Simulation summary

## In₇P₄Sb₃ in #1, Sb_P⁰ (site 4 of 4), 28-atom supercell, referenced to the pure elements
MS0 results
remark: doubtful: it includes the strain energy of another functional's geometry
formation energy: 0.32 eV

## Mg₂FeRh₄Ge (magnesium iron rhodium germanide) in #123, V_Mg⁰ (site 2 of 2), 32-atom supercell, referenced to the pure elements
r2SCAN+rVV10 results
formation energy: 2.70 eV

## SnGeSTe in Pm, neutral S-on-Te antisite, 32-atom cell, from the pure elements
r²SCAN results
remark: doubtful: it includes the strain energy of another functional's geometry
formation energy: -0.62 eV

## Ca-Pd compound CaPd₇ in #225, V_Pd⁰ (next to 2 Ca and 10 Pd), 32-atom cell, Pd-rich growth conditions
optB88-vdW results
remark: doubtful: it includes the strain energy of another functional's geometry
formation energy: 0.95 eV

## ordered Ta₂.₅Nb₁.₅CN in #156, V_N⁰ (next to 6 Ta), 48-atom supercell, referenced to the pure elements
r2SCAN-L results
remark: doubtful: it includes the strain energy of another functional's geometry
formation energy: 3.15 eV

## GaAl3N3Sb, neutral Al vacancy (site 3 of 3) in a sheet, 32-atom cell, from the pure elements
HSE results
remark: doubtful: it includes the strain energy of another functional's geometry
formation energy: 8.20 eV

## WMo3S8 in P-6m2, neutral Mo vacancy (site 2 of 2), 48-atom cell, from the pure elements
HSE06+D3(BJ) results
remark: doubtful: it includes the strain energy of another functional's geometry
formation energy: 8.10 eV

## MgSn₃O₄ (magnesium tin oxide), V_Mg⁰ in a sheet, 32-atom supercell, referenced to the pure elements
LDA results
remark: doubtful: it includes the strain energy of another functional's geometry
formation energy: 5.23 eV